According to r2SCAN, a neutral N vacancy in Ti3InN [Cmmm] (30-atom cell) has an electronic density of states near the Fermi level (within about 0.4 eV) of 0.724 states/eV per atom.
According to LDA, Nb2Mn3Ge [P6_3/mmc] (remark: doubtful: it includes the strain energy of another functional's geometry) has a formation energy of -0.3 eV/atom.
At the r2SCAN level, Sc5SeS5 [C2/m] shows a mean atomic volume of 20 Å³ per atom.
At the PBEsol level, Y3NiGa3Sn2 [P-62m] shows a wavenumber of the lowest-lying optical phonon at the Brillouin zone centre (negative if imaginary) of 81.10 cm⁻¹.
According to r2SCAN, Mg7TiH16 [Fm-3m] has an electronic density of states near the Fermi level (within about 0.4 eV) of 0.051 states/eV per atom and a largest on-site spin moment of 0.939 Bohr magnetons.
At the HSE06 level, Li2CeN2 (10-11) [P-3m1] (8.0 Å thick) shows a VBM depth below vacuum of 3.8 eV.
At the PBEsol level, the (010) surface of Y2SSe2 [Immm] (5.6 Å film) shows a γ_surf of 0.4 J/m2.
At the r2SCAN level, a fluorine-for-chlorine substitution (F_Cl) (6-fold site) in RbCl2 [I4/mmm] (substitution level 1/20) shows a unit-cell edge length a of 4.476 angstrom, a unit-cell edge length c of 20.52 angstrom, an average distance from the dopant atom to the nearest neighboring atom of 2.417 angstrom and a change in average atomic volume of -2.923 %.
At the PBEsol level, the neutral aluminum vacancy (V_Al) (site 1 of 2) in InAl4N5 [Imm2] (50-atom supercell, referenced to the pure elements) shows a formation energy E_f of 9.5 eV.
At the HSE06 level, SrCuBiS3 (010) [P2_1/m] (7.9 Å thick) shows a VBM depth below vacuum of 5.0 eV.
At the SCAN+rVV10 level, Ti8AgAuGa6 [I4/mmm] (remark: doubtful: the cell may not be fully relaxed) shows a mean atomic volume of 15 Å³ per atom.
According to PET-OMat-S (machine-learned potential), HfZrRuCo [F-43m] (remark: without LO-TO splitting) has a top zone-centre optical mode of 191 cm⁻¹.
According to r2SCAN, a silver-for-palladium substitution (Ag_Pd) in Pd2Sn3 [P6_3/mmc] (substitution level 1/12) has an electronic density of states near the Fermi level (within about 0.4 eV) of 0.338 states/eV per atom.
According to r2SCAN+SOC, the neutral boron interstitial (B_i) in Rh2Pd [P-3m1] (calculated in a cell of 27 atoms) has an electronic density of states near the Fermi level (within about 0.4 eV) of 1.413 states/eV per atom.
At the PBEsol level, a lead-for-gallium substitution (Pb_Ga) (next to 6 Ga, 1 Pd and 7 Ru) in Ru5PdGa6 [C2/m] (substitution level 1/12) shows an electronic density of states near the Fermi level (within about 0.4 eV) of 0.565 states/eV per atom.
According to r2SCAN, Rb6TeSF2 [Fm-3m] has a hole effective mass (harmonic mean over directions) of 1.081 m0, a Voigt–Reuss–Hill shear modulus of 13.16 GPa, a modulus of elasticity (Hill average) of 32.94 GPa, a Poisson's ratio (Voigt–Reuss–Hill average) of 0.252, a polycrystalline P-wave velocity of 3.273 km/s and a shear sound speed (polycrystalline) of 1.885 km/s.
At the GW (G0W0 from r2SCAN) level, CrPO4F [C2/c] shows a calculated widest DOS gap near the Fermi level EF of 0.883 eV.
According to HSEsol, CaCu2Ge (10-10) [P6_3/mmc] (3.6 Å thick) has a calculated band gap of 0.0 eV.
According to r2SCAN+rVV10, the neutral fluorine vacancy (V_F) (next to 2 Ni) in a sheet of NiBi2F8 (calculated in a cell of 33 atoms) (remark: doubtful) has a VBM depth below vacuum of 4.9 eV.
At the LDA level, Al4PAs2Sb [I-42m] (remark: doubtful: it includes the strain energy of another functional's geometry) shows a formation energy of -0.4 eV/atom.
According to PBEsol, Hg2Zn3S3Te2 [Cm] has a formation energy of -0.4 eV/atom.
At the HSEsol level, MgCdZn2O4 (100) [I-4m2] (11.1 Å thick) (remark: doubtful: it includes the strain energy of another functional's geometry) shows a γ_surf of 0.7 J/m2.
According to r2SCAN+SOC, NbMo2 (001) [I4/mmm] (9.5 Å thick) has a γ_surf of 4.0 J/m2.
According to HSE06, MoAs2 [P2_1] has a calculated band gap of 0.0 eV. Experimentally, MoAs2 (C2/m) has a band gap of 0 eV (a metal, no gap).